Simulation summary

According to r2SCAN+rVV10, parallel bilayer MgCl2 with AbC BcA stacking (site letters run upward through the stack, cations lowercase and anions uppercase) (remark: not checked against measurements) has a valence band edge vs. the vacuum level above the top surface (at 0.21 of the way along Γ→K) of -8.571 eV, a wavefunction weight on layer 1 from the bottom at the valence band edge E_v of 50 % and a wavefunction weight on layer 2 from the bottom at the valence band edge E_v of 50 %.